Computed values

[r2SCAN] F-43m GaAs containing 3.4×10²⁰ cm⁻³ of Hf_Ga defects (1.56% of Ga sites), periodically repeated neutral impurity with -43m point symmetry, at the pure host's r2SCAN lattice constants (remark: not checked against measurements): mean bond distance between the hafnium atom and its first neighbours = 2.564 Å, displacement of the Hf atom from its ideal lattice site = 0.00 Å, magnetic moment per dopant atom = 0.87 μ_B, mean undoped-host bond length at the substitution site = 2.454 Å
[r2SCAN] wurtzite AlN in P63mc, S on N's site next to Si on Al's site, in its lowest form at each charge (remark: not checked against measurements): lowest principal value of the force dipole tensor at defect charge q = 0 (positive when it dilates the crystal) = 13.1 eV, second-largest principal component of the elastic dipole tensor for charge state 0 (positive if the defect expands the lattice) = 17.3 eV, highest principal component of the elastic dipole tensor, P_max (charge state 0, positive for expansion of the host) = 22.0 eV
[r2SCAN+rVV10] slab of Pca2_1 ZrO₂(001) in contact on both sides with the Co face of short-circuited CoSi₂(001) electrodes, 8 cation planes thick, fluorite-type CoSi2 strained to fit the film, abrupt single-domain model, polarization counted from cubic fluorite, polarized from bottom to top, with one O moved from the film's outermost layer into the electrode at the bottom interface, one per 53 Å², neutral cell, planes counted from the interface that the polarization points away from (remark: not checked against measurements): electronic density of states D(E_F) in cation layer 1 = 0.050 per eV per cation, electronic density of states D(E_F) in cation layer 2 = 0.0039 per eV per cation, electronic density of states D(E_F) in cation layer 3 = 0.00035 per eV per cation, electronic density of states D(E_F) in cation layer 4 = 2.2e-05 per eV per cation, electronic density of states D(E_F) in cation layer 5 = 4.8e-05 per eV per cation, electronic density of states D(E_F) in cation layer 6 = 0.00063 per eV per cation
[harmonic transition-state theory on RPBE//rev-vdW-DF2] SiH₃Cl(a) → SiH₂Cl(a) + H(a) on Si-terminated NiSi₂(111) predosed to a coverage of 9.5 Cl atoms/nm², cell cross-section 1.15 nm^2 (remark: the surface itself rearranges; the layer rearranges into a higher form than its reference, and a lower one may exist; the reactant is unbound in this method, so this means little): lg(k_fwd/s⁻¹) at 200 °C = -17.4, lg(k_fwd/s⁻¹) at 300 °C = -12.4, lg(k_fwd/s⁻¹) at 400 °C = -8.9